Calculated properties

At the r2SCAN meta-GGA level, V2SiO5 [#70] shows a mass of H₂O taken up from ice in the first step relative to the material's initial mass of 8.6 %.
At the r2SCAN meta-GGA level, Al2Be3Ce3O12 [#230] shows a mass of H₂O taken up from ice in the first step relative to the material's initial mass of 2.6 %.
According to r2SCAN meta-GGA, Ba2AlNbO6 (barium aluminum niobate) [#225] has a mass of H₂O taken up from ice in the first step relative to the material's initial mass of 1.2 %.
According to r2SCAN meta-GGA, Al2Sr3Si3O12 [#230] has a mass of H₂O taken up from ice in the first step relative to the material's initial mass of 3.0 %.
At the r2SCAN meta-GGA level, Al2CeLaO6 [#155] shows a mass of H₂O taken up from ice in the first step relative to the material's initial mass of 3.4 %.